DFT results

- Ga vacancy near the interface of Al2O3 on GaN(0001), 4.2 Å into GaN from interface 2, N-face GaN (000-1) / Al2O3, 4-fold N coordination: TASK (remark: one site in one model; the same calculation in HSE06 missed its lab check) U_eff = E(q+1) + E(q−1) − 2E(q) at q = -1 0.37 eV, U_eff = E(q+1) + E(q−1) − 2E(q) at q = -2 0.42 eV
- InGaZnO4 quenched into the amorphous state at 3 K ps⁻¹, Ga atom (neighbours O at 1.84, 1.84, 1.86 and 1.90 Å; nearest metal Zn at 3.08 Å; 3.13 Å from the defect) at an O vacancy (charge +2; the missing O was bonded to 1 Ga and 2 Zn; nearest metals Ga at 2.0 Å, Zn at 2.1 Å, Zn at 2.7 Å, Ga at 3.1 Å and Ga at 3.1 Å): r2SCAN ΔSCF (remark: not checked against measurements; a learned potential made the glass; the structure isn't a minimum in HSE06; includes a lasting rearrangement of the glass; without the cell's charged background, about 0.2 eV higher per unit of positive charge) core-electron binding energy shift ΔCEBE of Ga 2p from the Ga mean in the defect-free film -0.45 eV
- amorphous SiO2 surface at a coverage of 4.1 OH per nm², N atom (in C5H15N2Si; bonded to 2 C and Si) of the adsorbed product of the step O-H* + SiMe2(NMe2)2 → O-SiMe(NMe2)2* + CH4, adsorbate coverage of 0.69 per nm²: r2SCAN on r2SCAN+rVV10 geometries (remark: one small patch, and a learned potential made the glass; the surface is metastable, as it has a lower form; the product may have lower forms) Bader charge on N in the ground state -1.59 e, Q_Bader of N (final state, incl. core-hole charge) -1.34 e, Bader electrons gained by the adsorbate upon core-hole creation (overestimates the charge transfer) 0.08
- the gas-phase reaction Ni(MeCp)2 + H2 → Ni(MeCp)H + MeCpH: PBE0-D3(BJ) (remark: not checked against measurements) ΔH(298 K) of reaction 146.4 kJ/mol, entropy change of the reaction at 298 K and 1 bar 64 J/(mol K)
- free-standing Hf0.5Zr0.5O2 slab (parent phase: tetragonal P42/nmc, orientation: (112), cation layers: 4), orientation given in the axes of a 3.6 × 3.6 × 5.2 Å cell, Hf planes alternating with Zr planes, both faces clean: one-shot HSE06 on r2SCAN+rVV10 orbitals and geometries (remark: not checked against measurements; the film left that phase as it relaxed, and what it became depends on the search; the k-mesh can miss a band edge) ionisation energy (mean of both faces) 6.46 eV, electron affinity averaged over both surfaces 1.50 eV, calculated Eg (counting any surface states) 4.96 eV
- gaseous LuCl, name: lutetium monochloride: ωB97M-V//ωB97X-D3(BJ) ΔE_relax (cation, neutral geometry → cation geometry) -0.05 eV
- O loss from CH3C(O)2CHC(CH3)O* to give acac* + O* on Mo(110), acac: acetylacetonate: rev-vdW-DF2 (remark: this method missed its lab check) activation energy (Ea) relative to the adsorbed reactant state 0.04 eV
- polar orthorhombic HfO2 (space group 29) with a cation-site Sn fraction of 12.5%, fully relaxed (zero stress), one Hf28Sn4O64 SQS realization, single ferroelectric domain, Voigt axes 1 ∥ long lattice vector and 3 ∥ P counted from fluorite: hybrid DFT (HSE06) (remark: not checked against measurements) piezoelectric strain coefficient d33 -4.6 pm/V, piezoelectric strain coefficient d31 -15.9 pm/V, piezoelectric strain coefficient d32 -0.3 pm/V, piezoelectric strain coefficient d15 -8.9 pm/V, piezoelectric strain coefficient d24 3.3 pm/V, film piezoelectric modulus d33,f under substrate clamping, along c -6.04 pm/V
- monoclinic HfO2 [P21/c], As on Hf's site, net spin 1 μB at charge -2 and 0 μB at charge -3: DD-r2SCAN (remark: one charge is never the lowest (negative U); the same atoms are lower as another defect; such values missed their lab check) reorganization energy in charge state -2, from the optimized geometry of charge state -3 1.30 eV, Huang-Rhys parameter for charge state -2, from the relaxed geometry of charge state -3 44, effective phonon energy at charge -2, -2/-3 configuration coordinate 25 meV, reorganization energy in charge state -3, from the optimized geometry of charge state -2 1.27 eV, Huang-Rhys parameter for charge state -3, from the relaxed geometry of charge state -2 39, effective phonon energy at charge -3, -2/-3 configuration coordinate 28 meV
- dissociation of adsorbed HCl into adsorbed Cl and H on Al/Rh-terminated RhAl(110): RPBE//rev-vdW-DF2 (remark: not checked against measurements) reaction energy for separately adsorbed reactants and products -1.17 eV
- reaction cyclo[C(CH2CH3)(Si)CHCHCHCH]* → (EtCp)* + Si* on Ni/Si-terminated NiSi(111): RPBE//rev-vdW-DF2 activation energy (Ea) relative to the adsorbed reactant state 0.13 eV
- Cl substituting for Si at the metastable form of the coincidence interface of C54 TiSi2(001) with N-terminated wurtzite AlN(000-1), one solute atom per 0.79 nm², matched at 4:9 surface cells, rotated by 0.1°, AlN strained by 2.5% and 1.9%, with a the shortest axis and c the longest: DFT (r2SCAN) (remark: not checked against measurements; an idealized interface, with no sites tried inside the AlN; the clean interface may be only metastable; the solute relaxes over 1 Å off that site) energy change on moving the solute from a substitutional site in bulk TiSi2 to the most stable segregation site -2.00 eV